[HSEsol] Y3Sc2InN6 (#65), (010) face, 21.3 Å film: calculated band gap = 1.29 eV